{"compound": "Ni3Sn4", "space_group": "C2/m", "method": "r2SCAN", "remark": "not checked against measurements", "share of the projected density of states at the Fermi level (Ni s orbitals) [%]": 2, "share of the projected density of states at the Fermi level (Ni p orbitals) [%]": 3, "share of the projected density of states at the Fermi level (Ni d orbitals) [%]": 43, "share of the projected density of states at the Fermi level (Sn s orbitals) [%]": 8, "share of the projected density of states at the Fermi level (Sn p orbitals) [%]": 43, "share of the projected density of states at the Fermi level (Sn d orbitals) [%]": 1}